Computed values

Task: estimate the r2SCAN result for the Ca-Y-Ag-Au compound CaY2Ag2Au (I4mm).
Answer: DOS near EF (about ±0.4 eV) 0.625 states/eV per atom

Q: What does r2SCAN give for the lutetium bismuth telluride Lu2BiTe (C2/m)?
A: The DOS near EF (about ±0.4 eV) is 0.404 states/eV per atom and the frequency of the highest optical mode at Γ in the computed cell is 137.2 cm^-1.

Q: What does AM05 give for AgLu2P2O (C2/m)?
A: The DOS near EF (about ±0.4 eV) is 0.076 states/eV per atom.

Q: What does AM05 give for AuCuZn2 (Pmmn)?
A: The DOS near EF (about ±0.4 eV) is 0.268 states/eV per atom.

Q: What does PBEsol give for HfAu3 (R-3m)?
A: The DOS near EF (about ±0.4 eV) is 0.957 states/eV per atom.

Q: What does HSEsol give for WC-type vanadium nitride (P-6m2)?
A: The DOS near EF (about ±0.4 eV) is 0.072 states/eV per atom.

Task: estimate the PBEsol+SOC result for ordered Sr0.5Ca0.5Mn2P2 (Cmmm).
Answer: DOS near EF (about ±0.4 eV) 0.758 states/eV per atom, maximum atom-resolved spin moment 1.239 μ_B, maximum on-site orbital magnetic moment (absolute value) 0.015 μ_B and mixing enthalpy with respect to I4/mmm CaMn2P2 and I4/mmm SrMn2P2 19.19 meV atom⁻¹

Q: What does LDA give for ordered CaMg0.5Zn0.5Ga2Al (C222)?
A: The DOS near EF (about ±0.4 eV) is 0.246 states/eV per atom and the mixing enthalpy with respect to I-4m2 CaMgGa2Al and I-4m2 CaZnGa2Al is 5.903 meV atom⁻¹.

Task: estimate the optPBE-vdW result for the Nb-Os compound Nb11Os (Immm) (P = 3 GPa).
Answer: DOS near EF (about ±0.4 eV) 1.121 states/eV per atom

Q: What does AM05 give for the manganese cobalt boride MnCoB (Ima2)?
A: The DOS near EF (about ±0.4 eV) is 0.985 states/eV per atom, the spin polarisation in the vicinity of the Fermi level is 22.89 % and the maximum atom-resolved spin moment is 1.534 μ_B.

Task: estimate the r2SCAN result for Al2In4N5Sb (P3m1) (remark: doubtful).
Answer: DOS near EF (about ±0.4 eV) 0.126 states/eV per atom

Q: What does r2SCAN give for ordered YHf0.75Zr0.25Pb (C2/m)?
A: The DOS near EF (about ±0.4 eV) is 1.094 states/eV per atom.

Task: estimate the optB86b-vdW result for the Pd-Cu-Zn compound PdCuZn2 (Pmmn).
Answer: DOS near EF (about ±0.4 eV) 0.314 states/eV per atom

Task: estimate the mBEEF result for the lead sulfide Pb6S5 (C2/m) (biaxially strained by +2% in the (001) plane, cell otherwise fixed).
Answer: DOS near EF (about ±0.4 eV) 0.133 states/eV per atom

Q: What does r²SCAN+rVV10 give for the Ta-Fe-Co-Ni compound Ta2FeCoNi4 (Cmmm)?
A: The DOS near EF (about ±0.4 eV) is 0.595 states/eV per atom, the spin polarisation in the vicinity of the Fermi level is -48.71 % and the maximum atom-resolved spin moment is 2.119 μ_B.

Q: What does r²SCAN-L give for Sc3LaAl8 (P3m1)?
A: The DOS near EF (about ±0.4 eV) is 0.598 states/eV per atom.

Task: estimate the vdW-DF-cx result for the Ir-Pd-In-Ga compound Ir2PdIn2Ga (I4mm).
Answer: DOS near EF (about ±0.4 eV) 0.288 states/eV per atom

Q: What does WC give for Sc6BiAs2Se3 (C2/m)?
A: The DOS near EF (about ±0.4 eV) is 0.468 states/eV per atom.

Q: What does r²SCAN+rVV10 give for SnPb5S5Te (P3m1) ((11-20) in-plane biaxial strain of -2%)?
A: The DOS near EF (about ±0.4 eV) is 0.048 states/eV per atom.

Q: What does HSE06 give for the Ta-Cu compound Ta4Cu3 (P6/mmm)?
A: The DOS near EF (about ±0.4 eV) is 0.597 states/eV per atom, the modulus of rigidity (Hill average) is 87.73 GPa, the Hill-averaged Young's modulus is 228.3 GPa, the C11 is 324.9 GPa, the C12 is 142.3 GPa and the C13 is 102.8 GPa.

Task: estimate the WC result for the Ba-Sr-Ca-Zn compound Ba6SrCa2Zn3 (Cmm2).
Answer: DOS near EF (about ±0.4 eV) 1.195 states/eV per atom

Task: estimate the LDA result for the Hf-Au-Zn-Ga compound Hf3Au6Zn2Ga (Immm).
Answer: DOS near EF (about ±0.4 eV) 0.334 states/eV per atom

Q: What does r2SCAN give for ordered FeAl0.5Ga1.5O4 (R-3m) (remark: not the ground state; doubtful: the run may have ended in a false, metastable or unconverged electronic or spin state)?
A: The DOS near EF (about ±0.4 eV) is 0.391 states/eV per atom and the spin polarisation in the vicinity of the Fermi level is -99.08 %.

Task: estimate the rVV10 result for WTaSe3Te (Pm).
Answer: DOS near EF (about ±0.4 eV) 0.477 states/eV per atom